TlHfSe2Cl [P21/m] by N12 (remark: doubtful: it includes the strain energy of another functional's geometry) → ΔEf -1.12 eV/atom
Pt3Nb [Pmmn], (100) surface, film thickness 4.6 Å by MS-B86bl → work function 5.20 eV
LuH2O2Cl [Pnma], substitutional nitrogen impurity at the oxygen site (site 2 of 2), doped with 12.5% nitrogen by B1WC → theoretical largest gap near EF 2.924 eV, theoretical energy gap between occupied and unoccupied states 2.122 eV, total spin moment per cell 1 Bohr magnetons, maximum local spin moment 0.515 Bohr magnetons
HfSiO4 [I41/amd], (110) surface, 7.0 Å film by vdW-DF-C09 → ionization potential (IP) 7.80 eV
VPdTe4 [Cm] by r²SCAN+D3(BJ) → volume per atom 25.4 Å³/atom
Ga5MoHf2 [I4/mmm], neutral nitrogen at an interstitial site, 32-atom supercell, elemental reference states by r²SCAN → formation energy 0.23 eV
elpasolite NiNaRb2F6, substitutional platinum impurity at the nickel site, 1/4 substitution by GGA-PBEsol (remark: doubtful: two programs disagree under PBEsol) → density of states within about 0.4 eV of the Fermi energy 0.452 states/eV per atom, spin polarisation of the electronic states near the Fermi level -38.67 %, total spin moment per cell 7.987 Bohr magnetons, maximum local spin moment 1.977 Bohr magnetons
CdRb2FCl3 [Immm], (010) surface, film thickness 12.9 Å by r²SCAN+D3(BJ)-ATM → ionization potential (IP) 6.44 eV
ZnAuTi4 [P4/mmm], substitutional zirconium impurity at the titanium site (next to 8 Ti and 4 Zn), 1/16 substitution by GGA-PBEsol → substitutional energy 0.11 eV
Ni3Ge, (100) film, about 9 Å thick by LDA → work function 4.83 eV
Al2La3Mg [P4/mmm], (110) surface, film thickness 5.3 Å by mBEEF (remark: doubtful: it includes the strain energy of another functional's geometry) → surface energy γ 0.76 J/m²
Al5InAs3Sb3 [P3m1], substitutional sulfur impurity at the antimony site (site 3 of 3), 1/9 substitution by HSE06 → substitutional energy -0.09 eV